Simulation summary

Q: What does DFT-r2SCAN give for PbSnO2F4 (P-1)?
A: The calculated lowest direct bandgap is 1.27 eV and the calculated E_gap with SO coupling is 1.23 eV.

Task: estimate the DFT-HSE06 result for rhombohedral LaCoO3.
Answer: calculated lowest direct bandgap 2.70 eV
Experimentally, it has a band gap of 0.3 eV.